Simulation summary

compound & symmetry & system & method & remark & result \\
\hline
amorphous In-Ga-Zn oxide (In:Ga:Zn = 5:1:6) & - & O atom (neighbours Zn at 2.00 Å (which has 5 O), In at 2.11 Å (6 O), In at 2.15 Å (5 O), In at 2.28 Å (6 O)), defect-free, quenched sample 5 & HSE06 ΔSCF on r²SCAN geometries & not checked against measurements; a learned potential made the glass & oxygen 1s core-level binding energy minus its mean value in the film without defects -0.41 eV \\
SiO2/GaN structure with polar interfaces & - & O atom (bonded to 2 Si at 1.60 to 1.62 Å with an angle of 153°; 3.3 Å from the defect's centre; 3.0 Å into the amorphous SiO2 from the interface at the Ga face (0001) of GaN) at a Ga dangling bond (backed by three N) with added F (charge 0; at the interface at the Ga face (0001) of GaN) in a stack & PBEsol ΔSCF on HSE06 geometries & atoms' shifts narrowly missed their lab check; one small model of the interface & O 1s BE shift (reference: mean peak position inside the amorphous SiO2, defect absent) -0.41 eV; initial-state contribution to the O 1s core-level shift relative to the mean line position inside defect-free amorphous SiO2 -0.26 eV; O 1s binding energy shift arising from final-state effects, relative to the average line inside the amorphous SiO2 in the absence of the defect -0.15 eV \\
In-Ga-Zn oxide (amorphous, 1:1:4 metal atomic ratio) & - & O atom (neighbours Zn at 1.89 Å (which has 4 O), Zn at 1.94 Å (4 O), Zn at 1.95 Å (4 O)), quenched sample no. 6, free of defects & LAK ΔSCF on r²SCAN geometries & not checked against measurements; a learned potential made the glass & oxygen 1s core-level binding energy minus its mean value in the film without defects -0.64 eV \\
a-Al2O3/a-InGaZnO4 stack & - & O atom (bonded to 1 Al at 1.81 Å and 2 Ga at 1.88 to 1.94 Å; 4.5 Å from the defect's centre; 0.1 Å into the amorphous Al2O3 from the interface) at an O vacancy (charge +2; 0.2 Å into the amorphous InGaZnO4 from the interface) in a stack & HSE06 ΔSCF & atoms' shifts narrowly missed their lab check; one small model of the interface; includes a wider rearrangement of the stack; not converged with the cell's size & O 1s BE shift (reference: mean peak position inside the amorphous Al2O3, defect absent) 0.73 eV \\
amorphous SiO2 on amorphous InGaZnO4 & - & O atom (bonded to 1 Si at 1.65 Å and 2 In at 2.15 to 2.18 Å; 3.9 Å from the defect's centre; 1.5 Å into the amorphous SiO2 from the interface) at an O vacancy with added H (charge +3; 1.8 Å into the amorphous InGaZnO4 from the interface) in a stack & PBEsol ΔSCF on HSE06 geometries & atoms' shifts narrowly missed their lab check; one small model of the interface; includes a wider rearrangement of the stack; atoms move off their sites; the passivant doesn't stay bonded at the defect; a lower structure may be missing; a final state kept from drawing electrons into an empty level & defect-induced shift in the O 1s binding energy of the same atom 1.06 eV; O 1s core-level shift in the initial-state approximation, with respect to the same atom in the absence of the defect 1.07 eV; final-state (screening) contribution to the O 1s binding energy shift relative to the same atom in the defect-free structure -0.01 eV \\
HfO2 (monoclinic, (001) orientation) on SiO2 (amorphous) & - & O atom (bonded to 4 Hf at 2.08 to 2.20 Å; 2.7 Å from the defect's centre; 5.2 Å into the monoclinic HfO2 from the interface) at an O vacancy (charge -2; 5.9 Å into the monoclinic HfO2 from the interface) in a stack & r²SCAN ΔSCF on HSE06 geometries & atoms' shifts narrowly missed their lab check; one small model of the interface & ΔBE of O 1s (reference: mean line inside monoclinic HfO2, defect absent) -0.27 eV \\
rhombohedral lanthanum aluminium oxide & R-3c & Hf at the Al position paired with N at the O position (HfAl–NO), charge +2, atom: O with 1 N at 1.55 Å, 1 Al at 1.87 Å and 4 La at 2.47 to 3.22 Å, 1.5 Å from the defect & r²SCAN ΔSCF & such values missed their lab check & O 1s core-level shift relative to the perfect crystal 2.44 eV; initial-state component of the oxygen 1s XPS chemical shift, referenced to the defect-free host 2.70 eV; final-state term of the O 1s CLS (referenced to the defect-free bulk) -0.26 eV \\
HfO2/SiO2/Si0.75Ge0.25(001) (channel strained to Si) & - & O atom (bonded to 2 Si at 1.65 to 1.67 Å with an angle of 138°; 2.4 Å from the defect's centre; 0.1 Å into the Si0.75Ge0.25 from the Si0.75Ge0.25/SiO2 interface at the channel's upper face) at a Si dangling bond (backed by one Ge, one O and one Si) with added Br (charge 0; 0.2 Å into the Si0.75Ge0.25 from the Si0.75Ge0.25/SiO2 interface at the channel's upper face) in a stack & PBEsol ΔSCF on HSE06 geometries & atoms' shifts narrowly missed their lab check; one small model of the interface; the alloy is an ordered stand-in; includes this model's interface dipole & O 1s binding energy shift with respect to the average peak position within the amorphous SiO2 on top of the channel without the defect -0.85 eV; initial-state term of the O 1s binding-energy shift relative to the average line in the amorphous SiO2 on the channel's top face without the defect 0.28 eV; final-state contribution to the O 1s core-level shift, referenced to the mean line in the defect-free amorphous SiO2 on the channel's upper face -1.13 eV \\